Simulation summary

When a RuNiGe2(001) slab (P2_1, no. 4) (14.2 Å film) is calculated with r2SCAN, the surface energy is 1.98 J/m².